Simulation summary

Calculations on Br3Cl3Cs2Sn2 (P-4m2) with PBE yield a lowest Γ-point phonon frequency excluding acoustic modes (imaginary reported as negative) of -99.33 cm-1.
Calculations on D019 trititanium aluminide (+1.2% shear strain between [0001] and [1-100]) with r2SCAN yield a lowest Γ-point phonon frequency excluding acoustic modes (imaginary reported as negative) of 155.3 cm-1.
Calculations on ordered Ge0.625Si0.375 (P3m1) with CHGNet 0.3.0 (machine-learned potential) yield a lowest Γ-point phonon frequency excluding acoustic modes (imaginary reported as negative) of 25.25 cm-1.
Calculations on Pb6Se5Te (P3m1) with PBE yield a lowest Γ-point phonon frequency excluding acoustic modes (imaginary reported as negative) of 18.71 cm-1.
With Tersoff (force field), we obtain for ordered Ge0.9Si0.1 (I-4m2) a lowest Γ-point phonon frequency excluding acoustic modes (imaginary reported as negative) of 81.53 cm-1.
With LDA, we obtain for MoRu (P-6m2) a lowest Γ-point phonon frequency excluding acoustic modes (imaginary reported as negative) of 146.8 cm-1.
Calculations on Y2RuMnO6 (Fm-3m) with LDA yield a lowest Γ-point phonon frequency excluding acoustic modes (imaginary reported as negative) of -331.0 cm-1.
With PBEsol, we obtain for cubic lutetium dihydride (-1% biaxial strain in the (111) plane) a lowest Γ-point phonon frequency excluding acoustic modes (imaginary reported as negative) of 1004 cm-1.
With PBE+D4, we obtain for dibismuth tritelluride (R-3m) a lowest Γ-point phonon frequency excluding acoustic modes (imaginary reported as negative) of 42.32 cm-1.
With MACE-MPA-0 (machine-learned potential), we obtain for ordered NbAs0.5P0.5 (Imm2) (+0.5% uniaxial strain along [100]) a lowest Γ-point phonon frequency excluding acoustic modes (imaginary reported as negative) of 123.7 cm-1.
With PBEsol, we obtain for gamma-MgH2 (Pbcn) (started as Pbcn) a lowest Γ-point phonon frequency excluding acoustic modes (imaginary reported as negative) of 176.8 cm-1, an orientationally averaged electronic relative permittivity εr,∞ of 4.296 and a mean long-wavelength refractive index of 2.073. Experiment gives MgH2 (P42/mnm) a refractive index of 1.95 (at 589 nm, middle principal value).
With PET-OMat-S (machine-learned potential), we obtain for FeSi-type cobalt monogermanide a lowest Γ-point phonon frequency excluding acoustic modes (imaginary reported as negative) of 127.7 cm-1.